formula & case & functional & remark & Schottky barrier for electrons Φ$_{Bn}$ (P away from the contact) [eV] & φ$_{Bn}$ at the interface where P points from the film into the electrode [eV] & hole barrier height for polarization directed away from the interface [eV] & p-type SBH (polarization into the interface) [eV] \\
\hline
ferroelectric Pca2_1 Hf$_{0.5}$Zr$_{0.5}$O$_2$(001) film sandwiched between Ti-terminated TiN(111) electrodes under short-circuit conditions & 8 cation planes thick, ordered alloy, rock-salt TiN strained to fit the film, abrupt single-domain model, polarization counted from cubic fluorite, with Ta in place of the metal of the electrode's first plane at its top interface, polarized away from the top interface & PBEsol on r2SCAN+rVV10 geometries & the same calculation in HSE06 missed its lab check; the film became distorted at an interface & 0.82 & 0.32 & 3.19 & 3.69 \\
ferroelectric Pca2_1 Hf$_{0.5}$Zr$_{0.5}$O$_2$(001) film sandwiched between O-terminated RuO$_2$(100) electrodes under short-circuit conditions & 10 cation planes thick, ordered alloy, rutile RuO2 strained to fit the film, abrupt single-domain model, polarization counted from cubic fluorite & r2SCAN+rVV10 & the same calculation in HSE06 missed its lab check; sensitive to spin & 3.59 & 1.96 & 1.00 & 2.62 \\
a shorted capacitor of wurtzite ZnO (0001) between Ta(110) electrodes & 8 cation planes thick, bcc Ta strained to fit the film, single domain & RPBE on r2SCAN+rVV10 geometries & the same calculation in HSE06 missed its lab check; an electrode reconstructed; an interface reacted; a band edge is near the Fermi level in r2SCAN+rVV10, so carriers may spill into the film & -0.98 & -0.42 & 1.88 & 1.33 \\
a shorted capacitor of polar (Pca21) HfO2 (111) between Ru(0001) electrodes & 6 cation planes thick, hcp Ru strained to fit the film, abrupt single-domain model, polarization counted from cubic fluorite, with 1/2 N added for each outermost cation at its top interface, polarized toward the top interface & RPBE on r2SCAN+rVV10 geometries & the same calculation in HSE06 missed its lab check & 2.01 & 2.33 & 2.57 & 2.25 \\
shorted metal-insulator-metal capacitor with HfN(110) electrodes and a wurtzite AlN(0001) dielectric & 8 cation planes thick, rock-salt HfN strained to fit the film, abrupt single-domain model & HSE06 band edges on the r2SCAN+rVV10 line-up & this method missed its lab check & 2.90 & 1.77 & 2.73 & 3.87 \\
shorted capacitor of wurtzite Al0.67Sc0.33N (0001) on Pt(111) and under W-ended WN(0001) & 8 cation planes thick, ordered alloy with zigzag chains of the rarer cation, fcc Pt and NiAs-type WN strained to fit the film, abrupt single-domain model, polarized toward the top interface & HSE06 band edges on the r2SCAN+rVV10 line-up & this method missed its lab check & 2.15 & 1.84 & 2.00 & 2.31 \\
a shorted capacitor of wurtzite ZnO (0001) between N-ended VN(111) electrodes & 8 cation planes thick, rock-salt VN strained to fit the film, abrupt single-domain model & PBEsol with a finer k-mesh on r2SCAN+rVV10 geometries & the same calculation in HSE06 missed its lab check; an electrode reconstructed; a band edge is near the Fermi level in r2SCAN+rVV10, so carriers may spill into the film & 0.68 & -0.02 & 0.04 & 0.73 \\
short-circuited CoSi$_2$/o-Hf$_{0.5}$Zr$_{0.5}$O$_2$/CoSi$_2$ heterostructure (polar Pca2_1 phase, Si-terminated electrodes, all layers (001)-oriented) & 8 cation planes thick, ordered alloy, fluorite-type CoSi2 strained to fit the film, abrupt single-domain model, polarization counted from cubic fluorite, with 1 O added for each outermost cation at its top interface, polarized away from the top interface & TASK on r2SCAN+rVV10 geometries & the same calculation in HSE06 missed its lab check; the electrode is strained by up to 5.1% & 1.73 & 1.86 & 3.59 & 3.45 \\
FE PbZr$_{0.5}$Ti$_{0.5}$O$_3$ (tetragonal, P4mm, (001) orientation) contacted on both sides by TiN(001) electrodes shorted together & 17 cation planes thick, ending in PbO, ordered alloy, rock-salt TiN strained to fit the film, abrupt single-domain model & HSE06 band edges on the r2SCAN+rVV10 line-up & this method missed its lab check; the electrode is strained by up to 5.5%; sensitive to spin; a band edge is near the Fermi level in r2SCAN+rVV10, so carriers may spill into the film; electrons in the film probably pin an interface's barrier & 0.31 & 0.92 & 3.22 & 2.61 \\
ferroelectric Pca2_1 HfO$_2$(001) film sandwiched between Ti-terminated TiN(111) electrodes under short-circuit conditions & 8 cation planes thick, rock-salt TiN strained to fit the film, abrupt single-domain model, polarization counted from cubic fluorite, with 1/2 O added and 1/2 H added for each outermost cation at its top interface, polarized toward the top interface & HSE06 band edges on the r2SCAN+rVV10 line-up & this method missed its lab check & 1.53 & 1.55 & 4.62 & 4.59 \\
orthorhombic (Pca2_1) Hf$_{0.5}$Zr$_{0.5}$O$_2$(001) ferroelectric capacitor with Mo(110) electrodes at zero bias & 8 cation planes thick, ordered alloy, bcc Mo strained to fit the film, abrupt single-domain model, polarization counted from cubic fluorite, with Nb in place of the metal of the electrode's first plane at its top interface, polarized toward the top interface & LDA on r2SCAN+rVV10 geometries & the same calculation in HSE06 missed its lab check & 1.26 & 0.95 & 2.73 & 3.05 \\
HfN/Al$_{0.75}$Y$_{0.25}$N/HfN stack in short circuit ((0001)-oriented wurtzite film, N-terminated (111) electrodes) & 8 cation planes thick, ordered alloy with zigzag chains of the rarer cation, rock-salt HfN strained to fit the film, abrupt single-domain model & RPBE on r2SCAN+rVV10 geometries & the same calculation in HSE06 missed its lab check; an electrode reconstructed & 2.18 & 1.44 & 0.71 & 1.46 \\